First-principles data

amorphous InGaZnO4 (cooled at 3 K/ps), O atom (bonded to 1 In, 1 Ga and 2 Zn; 2.93 Å from the defect) at interstitial H (charge +1; as a hydroxyl; nearest metals Zn at 2.4 Å, Zn at 2.5 Å, In at 2.6 Å, In at 2.8 Å and Ga at 3.3 Å) by HSE06 on r²SCAN geometries (remark: such values missed their lab check; a learned potential made the glass) → ¹⁷O quadrupole coupling C_Q (eQV_zz/h) -1.74 MHz